Computed values

## SnSi5 in Imm2, (001) plane strained biaxially by -2%
GFN1-xTB (tight binding) results
remark: without LO-TO splitting
top zone-centre optical mode: 493 1/cm

## Pb4GeSe3Te2 in Cm
DFT-PBE results
remark: without LO-TO splitting
top zone-centre optical mode: 173 1/cm

## TiSi2C3 in I-4m2, (001) plane strained biaxially by +2%
DFT-PBE results
remark: without LO-TO splitting
top zone-centre optical mode: 782 1/cm

## SnSi2Ge3 in Imm2, ε_[010] = -2%, uniaxial
DFT (LDA) results
remark: without LO-TO splitting
top zone-centre optical mode: 412 1/cm

## Pb2HfSnO6 in R3m
SevenNet-l3i5 (machine-learned potential) results
remark: without LO-TO splitting
top zone-centre optical mode: 749 1/cm

## NbSi5C6 in P3m1
PET-OMat-S (machine-learned potential) results
remark: without LO-TO splitting
top zone-centre optical mode: 866 1/cm

## Ti2CO2 in I-4m2, at 8 GPa
DFT-PBE results
remark: without LO-TO splitting
top zone-centre optical mode: 729 1/cm

## potassium tetrafluoroindate in I-4m2
DFT-PBE results
remark: without LO-TO splitting
top zone-centre optical mode: 501 1/cm